Simulation summary

[r²SCAN] NaC₂O₃N₂H₃ (space group P2₁/m): rms displacement along one axis at 0 K (Na) = 0.070 Å, rms displacement along one axis at 0 K (C) = 0.067 Å, rms displacement along one axis at 0 K (O) = 0.072 Å, rms displacement along one axis at 0 K (N) = 0.064 Å, rms displacement along one axis at 0 K (H) = 0.135 Å
[r2SCAN with HSE06 band edges] Ba₄Hf₃O₁₀ (space group I4/mmm), Nb incorporated on the Hf sublattice, at (0, 0, 0) on Wyckoff site 2a, growth optimized to form this defect: formation energy with Fermi level in mid gap = -1.10 eV
[r²SCAN] PtTe (space group Cmcm): field gradient Vzz (Pt) = -17.4 ×10²¹ V/m², field gradient's asymmetry (Pt) = 0.90
[r²SCAN] Ti₁₂NiIn₃ (space group P4/mmm): site moments (Ni) = 0.47 μB
[r2SCAN + spin-orbit coupling] BaBe₂MnF₈ (space group C2/m): magnetic anisotropy constant = 0.0076 MJ/m³, magnetic anisotropy energy = 0.0080 meV per magnetic atom
[r2SCAN with HSE06 band edges] Ba4AgAuO6 (space group Cmcm), La on Ba's site, site 8g at 0.15 0.93 0.25, in the growth that favours it most: formation energy with Fermi level at valence band top (charge +1) = -0.42 eV, formation energy with Fermi level at valence band top (charge -1) = 3.77 eV
[r²SCAN] Ag7Au2In2 (space group C2/m): field gradient Vzz (Au) = 13.4 ×10²¹ V/m², field gradient's asymmetry (Au) = 0.04, quadrupole coupling size (Au) = 177 MHz, highest NQR line (Au) = 88.6 MHz
[r²SCAN] BiP3O9 (space group P21/c), at 300 K: heat capacity weighted anharmonic linewidth percent of frequency = 2.3
[r2SCAN+rVV10] Sr₃Hg₂Sb₄ (space group C2/m): field gradient Vzz (Hg) = 19.8 ×10²¹ V/m², field gradient's asymmetry (Hg) = 0.30, quadrupole coupling size (Hg) = 185 MHz, highest NQR line (Hg) = 93.9 MHz
[r²SCAN] Mo₄Ru (space group C2/m): elastic constant (C46) = 12.9 GPa
[r²SCAN] HfRhIrIn (space group I4̄m2), Mössbauer signal from 193Ir nuclei: quadrupole splitting (Ir) = 0.80 mm/s, field gradient Vzz (Ir) = 5.18 ×10²¹ V/m², field gradient's asymmetry (Ir) = 0.00
[r²SCAN] Ta₂IrGa₃ (space group P6₃/mmc), Mössbauer signal from 193Ir nuclei: quadrupole splitting (Ir) = 0.39 mm/s, field gradient Vzz (Ir) = 2.51 ×10²¹ V/m², field gradient's asymmetry (Ir) = 0.00
[r2SCAN+rVV10] PbIrBr6 (space group C2/m): field gradient Vzz (Ir) = 16.6 ×10²¹ V/m², field gradient's asymmetry (Ir) = 0.51, quadrupole coupling size (Ir) = 327 MHz, highest NQR line (Ir) = 170 MHz
[r2SCAN+rVV10] Fm3̄m titanium carbide (100) grown on P4₃2₁2 silica(001) (remark: this method failed a lab check: work of separation): work of separation = 0.81 J/m²
[r2SCAN + spin-orbit coupling] AgMnZrS₄ (space group Imma): orbital moments (spins along c, Mn) = -0.006 μB, orbital moments (spins along a, Mn) = 0.003 μB
[r²SCAN] Sc₂Ru₃Ir (space group P6₃/mmc): field gradient Vzz (Ru) = 1.63 ×10²¹ V/m², field gradient's asymmetry (Ru) = 0.36
[r²SCAN] BaCa₂RhIn (space group P4/mmm): field gradient Vzz (Ba) = 2.18 ×10²¹ V/m², field gradient's asymmetry (Ba) = 0.00, quadrupole coupling size (Ba) = 12.4 MHz, highest NQR line (Ba) = 6.22 MHz, field gradient Vzz (Ca) = -5.23 ×10²¹ V/m², field gradient's asymmetry (Ca) = 0.11
[r2SCAN + spin-orbit coupling] CrFeB₃ (space group Cmcm): orbital moments (spins along c, Cr) = -0.006 μB, orbital moments (spins along c, Fe) = 0.019 μB, orbital moments (spins along b, Cr) = -0.014 μB, orbital moments (spins along b, Fe) = 0.026 μB
[r²SCAN] Y₃Ir₃In₂Sn (space group Amm2): field gradient's asymmetry (Sn) = 0.21
[r²SCAN] Ru₃GaGe₂ (space group P4/mmm): colour CIELAB (C*) = 6
[r2SCAN + spin-orbit coupling] LuFeTeO₆ (space group P3̄1c): magnetic anisotropy constant = 0.037 MJ/m³, magnetic anisotropy energy = 0.025 meV per magnetic atom
[r2SCAN + spin-orbit coupling] MnPt₅Ga (space group P4/mmm): magnetic anisotropy constant = -5.76 MJ/m³, magnetic anisotropy energy = -4.0 meV per magnetic atom
[r²SCAN] TiV₆Sn₆ (space group P6/mmm): field gradient Vzz (Ti) = -2.43 ×10²¹ V/m², field gradient's asymmetry (Ti) = 0.01, quadrupole coupling size (Ti) = 14.5 MHz, highest NQR line (Ti) = 3.11 MHz, field gradient Vzz (V) = -6.00 ×10²¹ V/m², field gradient's asymmetry (V) = 0.69
[HSE06 + spin-orbit coupling] YNb₃S₆ (space group P6₃/mcm): undoped Seebeck coefficient (c, 900 K) = -180 μV/K